Simulation summary

When Ga₃K₂ [I4/mmm] is calculated with r²SCAN, the theoretical density is 3.49 g/cm³, the energy above the convex hull of competing phases is -24 meV/atom and the cohesive energy (E_coh) is 2.28 eV/atom.
When Cu₂LaSn₂ [P4/nmm] is calculated with r²SCAN, the theoretical density is 7.79 g/cm³, the energy above the convex hull of competing phases is -22 meV/atom, the cohesive energy (E_coh) is 4.15 eV/atom and the density of states at the Fermi energy is 0.36 per eV per atom.
When P₂S₆Sr₂ [P2₁/c] is calculated with r²SCAN+rVV10, the theoretical density is 3.02 g/cm³, the energy above the convex hull of competing phases is -74 meV/atom and the cohesive energy (E_coh) is 4.27 eV/atom.
When Fe3Pt4Ag [P4/mmm] is calculated with r²SCAN, the theoretical density is 15.13 g/cm³, the energy above the convex hull of competing phases is 14 meV/atom, the cohesive energy (E_coh) is 5.22 eV/atom and the density of states at the Fermi energy is 0.61 per eV per atom.